## Si(110), with one H on each top Si atom, etch step (*Si)(*SiH)2SiH + HF(g) + H2O(g) → (*SiH)2SiHF + *SiH + H2O(g) (HF breaking the Si-Si back bond, with H2O as the proton's relay), 1.25 nm² cell
r2SCAN+rVV10 results
remark: the saddle covers only part of the step
zero-point energy correction to the barrier relative to the adsorbed reactant: 0.03 eV
vibrational zero-point correction to the saddle-point energy relative to the infinitely separated reactants: 0.17 eV

## a-SiO2 surface, OH coverage 4.1 nm⁻², etch step (*O)3Si(OH) + HF(g) → (*O)2SiF(OH) + *OH (HF breaking the Si-O back bond, with a neighbouring group of the surface as the proton's relay), at a site where one Si atom starts bonded to O at 1.59, O at 1.61, O at 1.64, O at 1.65 Å, 1.45 nm² cell
r2SCAN+rVV10 results
remark: one patch of a glass that a learned potential made; one site of one small amorphous model; the surface is metastable, as it has a lower form
ZPE correction to the activation energy from the adsorbed state: 0.01 eV
change in zero-point energy from the separated reactants to the transition state: 0.07 eV
ZPE correction to the adsorption energy before reaction: 0.07 eV
zero-point contribution to the reaction energy, referenced to the separated reactants and taken to the product: 0.06 eV

## otherwise H-covered Si(001)-(2×1) with SB steps (rebonded), reaction GeH4(g) → GeH3* + H* (dissociative adsorption) at two neighbouring rebonded atoms at a step's foot (bare Ge and bare Ge), 4.73 nm² cell
r2SCAN+rVV10 results
ZPE correction to the activation barrier, relative to the adsorbed state: -0.03 eV
ZPE contribution to the saddle-point energy relative to the separated reactants: -0.02 eV
ZPE correction to the adsorption energy of the unreacted adsorbed state: 0.01 eV
ΔE_ZPE of the product state, referenced to the separated reactants: 0.04 eV